First-principles data

crystal & system & functional & remark & result \\
\hline
amorphous oxide of Ga and Zn in the atomic ratio 1:2 & O atom (bonded to 1 Ga and 2 Zn; 3.56 Å from the defect) at an O vacancy (charge +2; the missing O was bonded to 1 Ga and 2 Zn; nearest metals Zn at 2.5 Å, Zn at 2.5 Å, Ga at 2.9 Å, Ga at 3.1 Å and Ga at 3.4 Å) & LAK on r2SCAN geometries & such values missed their lab check; a learned potential made the glass; includes a lasting rearrangement of the glass & ¹⁷O quadrupolar coupling constant C_Q 4.94 MHz \\
glassy InGaZnO$_{4}$ & Zn atom (bonded to 4 O; 3.93 Å from the defect) at interstitial H (charge -1; as H on metal; nearest metals Zn at 1.8 Å, In at 1.8 Å, In at 2.6 Å, In at 3.2 Å and Ga at 3.3 Å) & r²SCAN & such values missed their lab check; a learned potential made the glass; usually not the lowest form at this charge; includes a lasting rearrangement of the glass & ⁶⁷Zn quadrupole coupling constant (C_Q) -14.0 MHz; asymmetry parameter η of the electric field gradient tensor 0.56 \\
WCl5 adsorbed on amorphous Si3N4 with 4.3 NH2 and 4.3 NH per nm² & coverage 0.86 per nm², intact & rev-vdW-DF2//r2SCAN+rVV10 & not checked against measurements; one small patch, and a learned potential made the glass; the surface is metastable, as it has a lower form; a bond of the surface opens & binding energy to the surface (negative if bound) -2.07 eV \\
*HCN → *CH + *N on CoSi$_{2}$(111) (Si-terminated) & - & RPBE//rev-vdW-DF2 & not checked against measurements; the surface itself rearranges & reaction energy relative to isolated adsorbed species, without coadsorbate interactions 1.58 eV \\
gaseous GaMe2(NiPr2) & name: (diisopropylamido)dimethylgallium & r2SCAN-D4//ωB97X-D3(BJ) & this method's mean absolute error is over its lab check's limit & vertical ionisation energy (VIE) 7.37 eV \\
reaction [NbO(OH)3(H2O)2] + H2O2 ⇌ [NbO(O2)(OH)(H2O)3] + H2O in aqueous solution & ligand, in any protonation state: peroxide & PBE0-D3(BJ)/SMD//B3LYP-D4 with 12 explicit outer waters & not checked against measurements, and ωB97M-V/SMD's mean absolute error on binding constants is 1.8 log units & log K at 25 °C 7.6 \\
an isolated pair of neutral Ni and Ga atoms & lowest electronic state found, head-on collision, by centre-of-mass energy & scalar-relativistic PBE0 & not checked against measurements & distance of closest approach at 1000 eV 0.546 Å; distance of closest approach at 3000 eV 0.3861 Å \\
gas-phase dissociation Ti(NH2)(NMe2)⁻ → Ti(NH2)⁻ + NMe2 & - & ωB97M-V//ωB97X-D3(BJ) & not checked against measurements & E$_{diss}$ at 0 K 3.14 eV \\